Calculated properties

SiC (silicon carbide) in Cmmm, #65 | PBE+D3(BJ) | shear modulus (Hill average): 56.14 GPa | Young's modulus (Hill average): 145.5 GPa | Poisson's ratio (Hill average): 0.296 | longitudinal speed of sound in a polycrystal: 9.133 km/s | transverse speed of sound in a polycrystal: 4.918 km/s | elastic Debye temperature: 672.8 K [expt.: SiC (P63mc): transverse speed of sound = 7.62 km/s (ceramic, pressureless sintered Regular Hexoloy, residual porosity, density 3.152 g/cm3, ultrasonic); SiC (adamantine): Debye temperature = 1185 K (single crystal); SiC (phase not stated): shear modulus = 192 GPa (ceramic, armour-grade tile, density 3.154 g/cm3, ultrasonic), Young's modulus = 410 GPa (dense ceramic), Poisson's ratio = 0.14 (ceramic), longitudinal speed of sound = 11.99 km/s (ceramic, armour-grade tile, density 3.152 g/cm3, ultrasonic)]